Calculated properties

a-In–Ga–Zn–O with cation ratio In:Ga:Zn = 1:1:2, Zn atom (bonded to 4 O; 3.07 Å from the defect) at interstitial H (charge -1; as H on metal; nearest metals Zn at 1.7 Å, In at 2.0 Å, Zn at 2.5 Å, Ga at 3.1 Å and Zn at 3.1 Å) by DFT (r2SCAN) (remark: such values missed their lab check; a learned potential made the glass; usually not the lowest form at this charge) -> ⁶⁷Zn quadrupolar coupling constant C_Q 25.5 MHz, ηQ 0.28
amorphous In-Ga-Zn oxide (In:Ga:Zn = 1:1:4), Zn atom (bonded to 4 O at 1.94 to 2.11 Å), defect-free, quenched sample 2 by r2SCAN with semicore states (remark: such values missed their lab check; a learned potential made the glass) -> ⁶⁷Zn quadrupolar coupling constant C_Q -22.7 MHz
amorphous oxide of In and Zn in the atomic ratio 1:5, Zn atom (with a share of the trapped electrons; neighbours O at 1.95 and 2.03 Å; H at 1.78 Å; nearest metal Zn at 2.42 Å; 1.78 Å from the defect) at an O vacancy holding one H (charge -1; as H on metal; the missing O was bonded to 4 Zn; nearest metals Zn at 1.8 Å, Zn at 1.9 Å, Zn at 2.2 Å, Zn at 2.8 Å and Zn at 3.4 Å) by DFT (r2SCAN) (remark: such values missed their lab check; a learned potential made the glass; it may ionize in a larger cell; metals trap two of the electrons, and in HSE06 such forms are almost never as stable as charge +1) -> ⁶⁷Zn quadrupolar coupling constant C_Q 31.3 MHz, ηQ 0.49
InGaZnO4 (amorphous, quench rate = 3 K/ps), Zn atom (neighbours O at 1.95, 2.00 and 2.05 Å; H at 1.75 Å; nearest metal Ga at 2.94 Å; 1.75 Å from the defect) at an O vacancy holding one H (charge +1; as H on metal; the missing O was bonded to 3 In and 1 Zn; nearest metals Zn at 2.0 Å, In at 2.0 Å, In at 2.7 Å, In at 3.1 Å and Ga at 3.3 Å) by HSE06 on r2SCAN geometries (remark: such values missed their lab check; a learned potential made the glass) -> ⁶⁷Zn quadrupolar coupling constant C_Q 23.5 MHz, ηQ 0.61